First-principles data

| Crystal | Symmetry | Theory | G [GPa] | Modulus of elasticity in tension [GPa] |
|---|---|---|---|---|
| CuAl$_{2}$O$_{4}$ | #82 | r²SCAN+U | 42 | 112 |
| Cs3AuIn6 | Pm-3m | r2SCAN | 14 | 33 |
| Cu$_{3}$Ti$_{2}$TaO$_{8}$ | #10 | r2SCAN | 32 | 89 |
| TaVMn$_{2}$Sb$_{2}$ | #115 | r2SCAN | 61 | 151 |
| LuScTcAu | #129 | PBEsol | 41 | 110 |
| La$_{5}$Mn$_{3}$N$_{8}$ | #123 | r2SCAN | 72 | 179 |
| Mn$_{4}$Tl$_{3}$As$_{4}$ | #139 | r2SCAN | 10 | 26 |
| BaHg$_{2}$(AsO$_{4}$)$_{2}$ | #12 | r2SCAN | 17 | 46 |
| TlNi2Te2 | I4/mmm | r2SCAN | 19 | 49 |
| Nb2Te | P4/nmm | r²SCAN+rVV10 | 35 | 91 |
| SrLa$_{2}$Cu$_{3}$O$_{7}$ | #55 | r²SCAN+U | 65 | 167 |
| Mn2W2O9 | C2/c | r2SCAN | 60 | 146 |